Computed values

Q: What does LAK on r2SCAN geometries give for an In atom (with a share of the trapped electrons; neighbours O at 2.15, 2.20, 2.21 and 2.29 Å; nearest metal In at 2.78 Å; 3.07 Å from the defect) at interstitial H (charge -1; as a hydroxyl; nearest metals In at 2.5 Å, In at 2.6 Å, In at 2.7 Å, In at 2.9 Å and In at 3.0 Å) in am-In2O3 (remark: such values missed their lab check, which had only other elements; a learned potential made the glass; it may ionize in a larger cell; metals trap two of the electrons, and in HSE06 such forms are almost never as stable as charge +1)?
A: The ¹¹⁵In C_Q is -156 MHz and the asymmetry ηQ of the quadrupole coupling tensor is 0.29.

Task: estimate the detailed balance with unit sticking on rev-vdW-DF2 result for AlH2I surface species on a Ni2Al3(10-11) slab with aluminum termination (remark: this method missed its lab check on binding energies).
Answer: log10 k_des (s⁻¹) at 200 °C -9.2, log10 k_des (s⁻¹) at 300 °C -4.7 and log10 k_des (s⁻¹) at 400 °C -1.5

Task: estimate the TASK result for O_i near the a-Al2O3/a-InGaZn4O7 interface (0.7 Å into the amorphous Al2O3 from interface 1, bonded to 1 Al + 3 Zn at charge +1, bonded to 1 Al + 1 Ga + 1 Zn at charge -2) (remark: one site in one model; the glass itself may hold the carrier; the defect moves or rebonds away from this site; not converged with the cell's size; its depth differs with its charge; the same calculation in HSE06 missed its lab check).
Answer: (+1/0) charge transition level above the a-InGaZn4O7 VBM 0.11 eV

Q: What does DD-RSH-CAM give for a vanadium atom occupying a molybdenum lattice site in 2H-molybdenum diselenide (remark: this method missed its lab check)?
A: The upper limit of the stable charge-state range is 0.00 e and the lowest charge state that is stable is -1 e.

Task: estimate the r2SCAN ΔSCF result for the (Sb_Ge + O_i) complex in diamond-cubic germanium [Fd-3m] (at the measured lattice, charge +1, atom: O with 2 Ge at 1.79 to 1.80 Å, part of the defect) (remark: such values missed their lab check; one k-point can split like atoms by about 0.3 eV).
Answer: ΔEB(O 1s) relative to O_i (q = 0) 0.32 eV, initial-state contribution to the O 1s core-level shift relative to interstitial O in charge state 0 0.34 eV and final-state screening term in ΔEB(O 1s) relative to O_i(q = 0) -0.02 eV

Task: estimate the PBEsol on HSE06 geometries result for the (Li_Ga + Li_i) complex in alpha-gallium nitride (net charge 0, electron spin 1/2, roughly Cs local symmetry).
Answer: integrated spin density summed over all Ga sites 0.00 electrons, integrated spin density summed over all Li sites 0.02 electrons and integrated spin density summed over all N sites 0.98 electrons

Task: estimate the r2SCAN on HSE06 geometries result for vanadium (V, which isn't a vacancy) on Al's site in wurtzite AlN [P63mc] (charge -1, spin 3/2, about C1 symmetry).
Answer: integrated spin density summed over all Al sites 0.20 electrons, integrated spin density summed over all N sites 0.29 electrons and integrated spin density summed over all V sites 2.51 electrons

Task: estimate the PBE0-D3(BJ)/SMD//B3LYP-D4 result for Si-C bond rupture in the SiF3-CF3 model cluster by F⁻(aq), representing a pristine or plasma-processed low-k film (3 extra explicit H2O, [etchant] = 1 M, associative pathway) (remark: this method missed its lab check).
Answer: Gibbs free energy barrier at 25 °C (largest rise from the reactants or any preceding minimum) 114.3 kJ mol⁻¹ and decadic logarithm of the Eyring–Polanyi rate per bond in s⁻¹ at 25 °C with etchant at 1 mol dm⁻³ -7.2

Q: What does harmonic transition-state theory on RPBE//rev-vdW-DF2 give for the decomposition of RhCl(CO)2* to Rh(CO)2* + Cl* over Al/Rh-terminated RhAl(110) in the presence of preadsorbed atomic hydrogen (11.9 atoms/nm²) (1.01 nm² surface supercell) (remark: the barrier may be too high, as the path starts above the reactants' lowest state; the saddle has no imaginary mode on a rigid slab; may be too fast, as any rise to the separated fragments isn't counted)?
A: The log10(kf/s⁻¹) at 200 °C is 8.0, the log10(kf/s⁻¹) at 300 °C is 8.9, the log10(kf/s⁻¹) at 400 °C is 9.6 and the common logarithm of the reaction probability per surface collision from the gas phase at 300 °C, layer blocking not included is 0.0.

Task: estimate the DFT-PBEsol result for the band of the antisymmetric C-H stretch of CH2 bonded to two C (mixed with the antisymmetric C-H stretch of CH3 bonded to C; one mode per cell) at the reacting site after the step N-H* + Si(nPr)(OMe)3 → N-Si(nPr)(OMe)2* + MeOH on (0001) face of beta-Si3N4 carrying 6.0 NH2 sites and 6.0 NH sites per nm² (1.5 nm² supercell) (remark: such values missed their lab check in r2SCAN+rVV10; the product may have lower forms).
Answer: harmonic wavenumber 2981 cm^-1

Task: estimate the DFT-PBEsol result for PtAl2 (platinum dialuminide) [Fm-3m] (C1 (fluorite) structure, fully relaxed tensile deformation in the [210] direction) (remark: not checked against measurements; in r2SCAN an instability sets in before the peak).
Answer: engineering tensile strain at peak stress 32.5 %

Q: What does rev-vdW-DF2//r2SCAN+rVV10 give for the reaction Hf(HCOO)* + 3 F* → Hf vacancy + HfF3(HCOO)(g) at a top Hf atom (originally bonded to 6 F; already out on the surface, 6.3 Å from its lattice site) on fluorinated (-111) facet of m-HfO2 carrying 18.3 F per square nanometre (1.31 nm² supercell with the surface rebuilt) (remark: not checked against measurements; includes a rearrangement of the surface; the surface has many rebuilt forms, and lower ones may exist; the surface is metastable, as it has a lower form)?
A: The E_des(etch product) is 2.28 eV.

Q: What does DD-PBE0 give for Cl on O's site in amorphous In-Ga-Zn oxide (In:Ga:Zn = 2:3:1) (remark: a learned potential made the glass; not checked against measurements; the sites that gave a value needn't be typical)?
A: The standard deviation over sites of the Fermi level, counted upwards from the conduction band minimum, at which the ion takes two electrons and parts into a neutral O vacancy and a distant ion (charge +1) is 0.44 eV.

Task: estimate the binary-encounter-Bethe (BEB) theory on G0W0 levels//ωB97X-D3(BJ) result for gaseous CoOF2 (name: difluorooxocobalt) (remark: not checked against measurements).
Answer: electron-impact ionization rate constant (Maxwellian EEDF, Te = 2 eV) 2.9e-17 m³/s, electron-impact ionization rate constant (Maxwellian EEDF, Te = 3 eV) 4.2e-16 m³/s, electron-impact ionization rate constant (Maxwellian EEDF, Te = 5 eV) 4.3e-15 m³/s and electron-impact ionization rate constant (Maxwellian EEDF, Te = 10 eV) 3.1e-14 m³/s

Task: estimate the r2SCAN with HSE06 band edges result for the point defect Re_Ga in Ga7AlAs8 [F-43m] (ordered compound, not a random alloy, Wyckoff site 4a, 4 × As at d_avg = 2.46 Å, Δμi = 0 for every element i (relative to the pure element)) (remark: not checked against measurements).
Answer: defect formation enthalpy with the Fermi energy at midgap 3.10 eV and stable charge state q at midgap EF 0.00 e

Task: estimate the optB88-vdW//rev-vdW-DF2 result for the reaction Al(N(CH3)2)3Cl* → Al(N(CH3)2)2Cl* + N(CH3)2* on Al/Ru-terminated RuAl(110) (remark: this method puts whole depositions too far uphill).
Answer: reaction energy relative to isolated adsorbed species, without coadsorbate interactions -0.39 eV